[r²SCAN+U] Pt2TiO6 (P-31m), (0001) surface: surface energy = 1.0 J/m2
[phonons alone in PBEsol, with the spins held in order, at 300 K] tetragonal Li3Mn5Ni5Ge5 (I-4m2): phonon-limited mean free path of electrons at 300 K = 12.3 nm, phonon-limited resistivity at 300 K = 13.66 μΩ cm